r2SCAN+rVV10 predicts that GaMe3 adsorbed on fluorinated α-Al2O3(0001), with 15.3 bridging F per nm² (molecularly adsorbed at 0.73 per nm²) has a smallest interatomic distance between non-bonded adsorbate Ga and surface F atoms of 3.20 angstrom.

CCSD(T)//ωB97X-D3(BJ) gives the gas-phase ion-pair formation e⁻ + BMe(OtBu) → B(OtBu)⁺ (as loosely held pieces) + CH3⁻ + e⁻ (remark: not checked against measurements) a thermodynamic energy threshold E_thr at 0 K of 10.48 eV.